Computed values

formula  case  method  remark  core-level Cl 2p3/2 binding energy (from the vacuum level of the adsorbate-free surface, calibrated to one measured line) [eV]
amorphous HfO2 bearing 6.7 fluorine atoms per square nanometer  Cl atom (in ClF; bonded to F) of reacted ClF3 (split into ClF2 (on Hf) and F (on Hf)), coverage 0.84 per nm²  PBEsol ΔSCF on r2SCAN+rVV10 geometries  its lab check passed, but had no case like this; one small patch, and a learned potential made the glass; the surface is metastable, as it has a lower form; other products may be lower; less sure, as electrons probably drifted into a level that the hole pulls down  206.09